DFT results

Within r²SCAN+U, rhombohedral Rb2NiC2O6 (space group No. 166) is found to have a basal-plane hole effective mass of 1.5 mₑ.

Within r²SCAN+rVV10, triclinic C4H14N16O2 (space group No. 2) is found to have a formation enthalpy of -0.1 eV per atom.

Within r2SCAN meta-GGA, orthorhombic Zn4La3Si4 (space group No. 71) is found to have an average Bader volume of La of 22.7 Å³, an average Bader volume of Zn of 17.1 Å³ and an average Bader volume of Si of 22.3 Å³.

monoclinic TiAl2La3O9 (space group No. 12) was studied in r²SCAN+U, where its energy above the hull (EAH) equals 37 meV per atom and its ρ equals 6.44 g/cm³.

Within r2SCAN meta-GGA, hexagonal Sc4C2TeS (space group No. 187) is found to have an interband ε2 at 3 eV of 7.6 and an interband ε2 at 5 eV of 8.4.

trigonal Cs2CmBr6 (space group No. 164) was studied in r²SCAN+rVV10, where its total magnetic moment equals 6 μB per formula unit, its μ0M equals 0.22 T and its spin polarization of the density of states at the Fermi level equals 100 %.

Within r2SCAN meta-GGA, CuMg14NiO16 (space group Pmmm) is found to have a mean-field transition temperature TMF of 244 K, a Weiss temperature θW of -206 K, a magnon bandwidth of 70 meV, a maximum spin wave speed c_max of 30 km/s and a minimum magnon velocity v_min of 8.1 km/s.

Within r2SCAN meta-GGA, monoclinic ThCu2Na2Se4 (space group No. 12) is found to have an atomic volume of 23 Å³ per atom.